According to RPBE + dilute-defect thermodynamics, a Si_Ni center in orthorhombic NiSi [Pnma] (remark: not checked against measurements) has an effective E_f of the defect in stoichiometric material at low T of 2.21 eV. According to RPBE on r²SCAN+rVV10 geometries, a shorted capacitor of polar (Pca21) Hf0.5Zr0.5O2 (001) between W(110) electrodes (10 cation planes thick, ordered alloy, bcc W strained to fit the film, abrupt single-domain model, polarization counted from cubic fluorite) (remark: not checked against measurements) has an out-of-plane electric field in the film (negative when opposite to the polarization) of 1.5 MV/cm. According to r2SCAN, hexagonal ZrB2 [P6/mmm] (AlB2-type crystal, [-1-123] shear loading on (11-22), cell otherwise free to relax) has a d(Zr–B) of the most stretched bond at shear strain γ = 17.5% of 2.669 Å, a d(Zr–B) of the most stretched bond at shear strain γ = 21% of 2.710 Å, a d(Zr–B) of the most stretched bond at shear strain γ = 24.5% of 2.753 Å, a d(Zr–B) of the most stretched bond at shear strain γ = 28% of 2.802 Å, a d(Zr–B) of the most stretched bond at shear strain γ = 31.5% of 2.852 Å and a d(Zr–B) of the most stretched bond at shear strain γ = 35% of 2.907 Å. At the r²SCAN on r²SCAN+rVV10 geometries level, a C atom (in CH3; bonded to 3 H, and to 3 Ru of the surface) of reacted HfCp2Me2 (split into C11H13Hf (on Ru) and CH3 (on Ru)) on bare Ru(0001) surface (adsorbate coverage of 0.99 per nm²) (remark: other products may be lower) shows an initial-state Bader charge of C (no core hole) of -0.46 e, a final-state partial charge on C from Bader analysis, including the charge of the core hole of -1.20 e and an increase in the adsorbate's Bader electron population with the core hole (an overestimate of the charge transfer) of 0.75. According to PBEsol ΔSCF on r²SCAN+rVV10 geometries, a surface Ta atom (bonded to 5 N, and to O of the adsorbate; 0.6 Å below the adsorbate-free surface's top heavy atom) beside intact adsorbed MeOH on distorted form of the adsorbate-free c-TaN(100) surface (adsorbate coverage of 0.65 per nm²) (remark: its lab check passed, but had no case like this; the thin slab distorts; the surface is metastable, as it has a lower form; the slab is probably too thin, so it may be 0.4 eV off) has a XPS chemical shift of Ta 4f7/2 from the substrate component of -0.12 eV. According to harmonic transition-state theory on rev-vdW-DF2, the decomposition of adsorbed SiH3N(C(CH3)(NCH3))(CH3) to adsorbed SiH2N(C(CH3)(NCH3))(CH3) and adsorbed H over the Co/Si-terminated (100) surface of CoSi (remark: this method missed its lab check on barriers; it probably has a faster way to split) has a base-10 logarithm of the forward reaction rate constant in s⁻¹ at 200 °C of 13.0, a base-10 logarithm of the forward reaction rate constant in s⁻¹ at 300 °C of 13.1, a base-10 logarithm of the forward reaction rate constant in s⁻¹ at 400 °C of 13.1, a log10 of the reverse reaction rate per site in s⁻¹ at unit coverages and 300 °C of 11.3 and a log₁₀ of the surface reaction probability per collision from the gas phase at 300 °C of 0.0. According to a collision-limit estimate on CCSD(T)//PBE0-D3(BJ) with Lindemann falloff, the gas-phase reaction WO2Cl → WOCl + O (remark: not checked against measurements) has a log10 of the upper-bound first-order rate constant (s⁻¹) at 300 °C under 100 Pa of N2 of -47.8. At the B3LYP-D4/C-PCM with no outer waters level, the monoanion [MoO2(H2PO4)2(OH)(H2O)]⁻ in water solution (distorted octahedral, singlet, ligand bound by 2 phosphoryl O, protonated at phosphoryl O ×4; ligand, in any protonation state: phosphate) shows a length of the O–H bond to the most positive H atom of 0.973 Å, a zero-point energy (ZPE) of 320.2 kJ/mol and a co-ordination number of the molybdenum centre of 6. At the r²SCAN on r²SCAN+rVV10 geometries level, a C atom (bonded to 3 H and N; one of 2 alike) of intact adsorbed SiMe3(NMe2) on clean GaAs(110) (adsorbate coverage of 0.74 per nm²) shows an initial-state Bader charge of C (no core hole) of 0.26 e, a final-state partial charge on C from Bader analysis, including the charge of the core hole of -0.83 e, an increase in the adsorbate's Bader electron population with the core hole (an overestimate of the charge transfer) of 0.17 and a CLS_max − CLS_min for C 1s over like atoms (initial state) of 0.09 eV. At the r2SCAN level, an O atom (bonded to 2 In, 1 Ga and 1 Zn; 3.74 Å from the defect) at interstitial H (charge -1; as H on metal; nearest metals In at 1.8 Å, In at 2.5 Å, In at 2.9 Å, Zn at 3.3 Å and Zn at 3.5 Å) in amorphous indium gallium zinc oxide with an atomic ratio of In:Ga:Zn = 4:1:1 (remark: not checked against measurements; a learned potential made the glass; usually not the lowest form at this charge; includes a lasting rearrangement of the glass; without the cell's charged background, about 0.2 eV higher per unit of positive charge; with the core hole its sign may differ) shows an O 1s binding energy shift in the initial-state approximation, relative to the O mean in the pristine film of -0.07 eV and an initial-state O 1s core-level binding energy shift relative to the same atom in the defect-free structure of -0.21 eV. According to r²SCAN+rVV10, an O atom (bonded to F and 2 Al of the surface) of reacted atomic O (turned into FO (with F from the slab, on Al)) on fluorinated α-Al2O3(0001), with 15.3 bridging F per nm² (coverage 0.73 per nm²) (remark: other products may be lower) has an adsorbate–surface O–F bond length of 1.43 Å, a shortest adsorbate–surface O–Al distance of 1.83 Å, a max. O-Al bond length (adsorbate-substrate) of 1.93 Å and a z − z(top heavy atom of the adsorbate-free surface) of 0.0 Å. According to ωB97M-V/SMD//B3LYP-D4, the aqueous cleavage of the Si-O bond of Si((CH2)3NH2)(OH)2-OSiH3 (a cluster model of a low-k film or a silane's monolayer) by water (microsolvated by 3 additional waters, in pure water, associative channel) (remark: this method missed its lab check; the change with temperature is unreliable) has an overall free-energy barrier ΔG‡ (80 °C, largest climb from the reactants or any earlier minimum) of 74.5 kJ/mol, a log₁₀(k_TST/s⁻¹) per bond (pure H₂O, 80 °C) of 1.9, an overall free-energy barrier ΔG‡ (160 °C, largest climb from the reactants or any earlier minimum) of 88.9 kJ/mol and a log₁₀(k_TST/s⁻¹) per bond (pure H₂O, 160 °C) of 2.2. According to ωB97M-V/SMD//B3LYP-D4, OH⁻-mediated Al–O bond scission in the Al2O3 model cluster Al(OH)2(H2O)-OAl(OH)2(H2O) in water (3 additional explicit water molecules, 1 M etchant, hydrolysis) (remark: this method missed its lab check; the metal has fewer neighbors than in many solids, so may react far more easily than its film; the metal may hold too few waters; ωB97M-V's barriers on metals are below measured ones; forms with a further bridge, which can be much lower, were left out) has a gas-phase electronic energy term in the Gibbs free energy barrier ΔG‡ at 25 °C of 16.5 kJ/mol, a continuum solvation component of the Gibbs free energy barrier at 25 °C of 13.7 kJ/mol, a zero-point correction to the Gibbs free energy barrier at 25 °C of -3.9 kJ/mol, a thermal enthalpy contribution to the Gibbs free energy of activation at 25 °C of -2.1 kJ/mol and a −TΔ‡S (25 °C) of 4.7 kJ/mol. At the r²SCAN molecular dynamics level, a recoiling Si atom in Si [Fd-3m] (bonded to 4 Si, 144-atom cell at 0 K, kicked along [0.69 1 -0.38], 54° from pointing at a bonded neighbour, on a line that passes 1.2 Å from the Si atom 4.3 Å ahead, one trajectory after a recoil of 11.9 eV) shows a ΔE_pot at 3.75 fs (relative to the pristine crystal) of 0.64 eV, a ΔE_pot at 5.03 fs (relative to the pristine crystal) of 1.05 eV, a ΔE_pot at 7.67 fs (relative to the pristine crystal) of 1.98 eV, a ΔE_pot at 11.87 fs (relative to the pristine crystal) of 3.18 eV, a ΔE_pot at 16.39 fs (relative to the pristine crystal) of 3.81 eV and a ΔE_pot at 24.54 fs (relative to the pristine crystal) of 5.20 eV. At the r²SCAN+rVV10 level, acetic acid adsorbed on bare bixbyite Y2O3(111) (coverage 0.52 per nm², reacted: split into C2H3O2 (on Y) and H (on O), 1 O-H bond opened) (remark: other products may be lower) shows a reactive chemisorption energy, gas-phase reference (negative = exothermic) of -3.46 eV. According to ωB97M-V//ωB97X-D3(BJ), gaseous ClNO2 (name: nitryl chloride) (remark: not checked against measurements) has a vertical ionisation energy (VIE) of 12.34 eV, an ionization energy (adiabatic, cation in loosely held pieces) of 10.87 eV, an electron affinity at the fixed neutral geometry of 0.52 eV and an adiabatic electron affinity (anion optimises to a greatly stretched structure) of 2.56 eV. According to optB88-vdW//rev-vdW-DF2, the reaction W((CH3)3CN)2(N(CH3)2)* → W((CH3)3CN)(N(CH3)2)* + (CH3)3CN* on W(110) (remark: this method puts whole depositions too far uphill) has a reaction energy relative to isolated adsorbed species, without coadsorbate interactions of -1.20 eV. At the r²SCAN with HSE06 band edges level, an Er_Si center in β-Si3N4 (remark: this method missed its lab check on levels) shows a ZPL position for electron capture by a center of charge 0 of 4.96 eV, a lattice relaxation energy for electron capture by the 0 charge state of 2.16 eV and an emission bandwidth at room temperature for electron capture by a center of charge 0 of 0.94 eV. At the RPBE//PBE0-D3(BJ) level, the gas-phase reaction Al2(C2H5)6 → 2 Al(C2H5)3 (remark: not checked against measurements) shows a ΔH_298 of dissociation of 5.3 kJ/mol. According to CCSD(T)//PBE0-D3(BJ), the gas-phase reaction SnMe3(NEtMe) → SnMe3 + NEtMe (remark: not checked against measurements) has a bond dissociation enthalpy, ΔH_298 of 273.1 kJ/mol. According to PBEsol on HSE06 geometries, a Va_Si center in hafnon (HfSiO4) (charge -2, spin 1, about C2 symmetry, nucleus: O with 2 Hf at 1.93 to 1.98 Å, 2.58 Å from the atom with the most spin, mean of 2 alike) (remark: this charge is never the stable one) has a ¹⁷O isotropic hyperfine coupling constant of -10.6 MHz, a ¹⁷O anisotropic hfi parameter (A∥ − a)/2 of -5.74 MHz, a ¹⁷O quadrupolar coupling constant CQ of 1.00 MHz and a Voronoi spin population of the atom of 0.099 electrons. According to transition-state theory on optB88-vdW//r²SCAN+rVV10, Mo(CO)6 adsorbed on a full inhibitor layer of butyl(dimethylamino)dimethylsilane (bound by SiMe2(nBu)(NMe2) → SiC8H20N* + ½ H2; 2.0 per nm²) on pristine Mo(110) (1.54 nm² of surface per supercell) (remark: not checked against measurements; with estimated vibrations) has an Arrhenius desorption activation energy of the intact molecule at 250 °C of 0.57 eV, a log10(k_des/s⁻¹) for molecular desorption at 150 °C of 9.6, a log10(k_des/s⁻¹) for molecular desorption at 250 °C of 11.0 and a log10(k_des/s⁻¹) for molecular desorption at 350 °C of 11.8. According to HSE06 ΔSCF on r²SCAN geometries, an O atom (neighbours Zn at 1.95 Å (which has 4 O), Zn at 1.98 Å (3 O), In at 2.08 Å (5 O), Zn at 2.23 Å (5 O); 2.74 Å from the defect) at an O vacancy holding one H (charge -1; as H on metal; the missing O was bonded to 2 In, 1 Ga and 1 Zn; nearest metals In at 1.6 Å, In at 2.0 Å, Zn at 2.2 Å, Ga at 3.3 Å and Ga at 3.4 Å) in InGaZnO4 with an amorphous structure (remark: not checked against measurements; a learned potential made the glass; metals trap two of the electrons, and in HSE06 such forms are almost never as stable as charge +1; without the cell's charged background, about 0.2 eV higher per unit of positive charge) has an O 1s core-level binding energy shift relative to the O average in the defect-free film of -0.37 eV. According to r²SCAN-D4//ωB97X-D3(BJ), the electron-induced heterolytic cleavage CCl3O → COCl2⁺ + Cl⁻ in the gas phase (parent molecule: trichloromethoxy radical) (remark: not checked against measurements) has a reaction threshold energy from thermochemistry at 0 K of 7.07 eV. According to r2SCAN, zinc-blende InAs [F-43m] has an As–In distance to the 4 nearest In neighbors of 2.65 Å. According to r2SCAN, a Ga atom (bonded to 4 O; 3.94 Å from the defect) at interstitial H (charge -1; as H on metal; nearest metals Ga at 1.6 Å, Ga at 1.7 Å, Ga at 2.5 Å, Ga at 2.6 Å and Ga at 3.2 Å) in Ga2O3 with an amorphous structure (remark: not checked against measurements; a learned potential made the glass; usually not the lowest form at this charge; without the cell's charged background, about 0.2 eV higher per unit of positive charge; with the core hole its sign may differ) has a Ga 1s binding energy shift in the initial-state approximation, relative to the Ga mean in the pristine film of -0.36 eV and an initial-state Ga 1s core-level binding energy shift relative to the same atom in the defect-free structure of -0.40 eV. According to ωB97M-V//r²SCAN+rVV10, the etch reaction CuCl(s) + CH3COOH(g) → Cu(CH3COO)(g) + HCl(g) of bulk solid phase of CuCl [F-43m] (remark: only r2SCAN+rVV10 has a lab check's verdict) has an overall ΔE per removed atom of 3.05 eV. According to r2SCAN, an O atom (bonded to 1 Ga and 2 Zn; 3.60 Å from the defect) at interstitial H (charge -1; as a hydroxyl; nearest metals Zn at 2.3 Å, Zn at 2.4 Å, Ga at 2.6 Å, Ga at 2.6 Å and Ga at 2.9 Å) in amorphous Ga-Zn oxide (Ga:Zn = 1:2) (remark: not checked against measurements; a learned potential made the glass; metals trap two of the electrons, and in HSE06 such forms are almost never as stable as charge +1; without the cell's charged background, about 0.2 eV higher per unit of positive charge; with the core hole its sign may differ) has an O 1s binding energy shift in the initial-state approximation, relative to the O mean in the pristine film of -0.07 eV and an initial-state O 1s core-level binding energy shift relative to the same atom in the defect-free structure of 0.11 eV. According to ωB97M-V//ωB97X-D3(BJ), the electron-induced heterolytic cleavage BH2(OH) → BH(OH)⁺ + H⁻ in the gas phase (remark: not checked against measurements) has a reaction threshold energy from thermochemistry at 0 K of 10.52 eV. At the r²SCAN-D4//ωB97X-D3(BJ) level, the gas-phase ion-pair formation e⁻ + ZrCl3(NEtMe) → ZrCl2(NEtMe)⁺ (rearranged) + Cl⁻ + e⁻ (remark: not checked against measurements) shows a reaction threshold energy from thermochemistry at 0 K of 8.01 eV. According to ωB97M-V/SMD//B3LYP-D4, the fourth transition state in the aqueous cleavage of the Ge-O bond of Ge(OH)F2-OGe(OH)3 (a cluster model of GeO2) by HF2⁻ (3 further explicit waters, etchant at 1 mol/L, associative path; at this point: Ge-O breaks) has a Wiberg bond order between the central Ge and the leaving O of 0.04, a partial charge on the central Ge from IAO population analysis of 1.90 e and an IAO charge on the leaving O of -0.88 e. According to B2GP-PLYP-D3(BJ)//ωB97X-D3(BJ), the gas-phase dissociative ionization e⁻ + MoEt → Mo⁺ + C2H5 + 2 e⁻ (remark: not checked against measurements) has a reaction threshold energy from thermochemistry at 0 K of 8.89 eV.